Calculated properties

Q: What does GFN1-xTB (tight binding) give for In3P2As [No. 119]?
A: The energy difference ΔE with respect to the C222 ordered configuration is 3.855 meV/atom.

Q: What does DFT-PBEsol give for ordered Hf0.25Ti0.75O2 [No. 13] (P2/c-type order, 25% pairs of dissimilar atoms)?
A: The energy difference ΔE with respect to the C222 ordered configuration is -1.217 meV/atom.

Q: What does PBE+D3 give for ordered CdSe0.5Te0.5 [No. 21] (P-4m2 ordered phase)?
A: The energy difference ΔE with respect to the C222 ordered configuration is 5.734 meV/atom.

Q: What does DFT (LDA) give for PbSi2Ge3 [F222] (remark: doubtful: it includes the strain energy of another functional's geometry)?
A: The energy difference ΔE with respect to the C222 ordered configuration is 4.320 meV/atom.

Task: estimate the DFT-PBEsol result for Ga2AlP3 [No. 20] (remark: doubtful: it includes the strain energy of another functional's geometry).
Answer: energy difference ΔE with respect to the C222 ordered configuration 0.013 meV/atom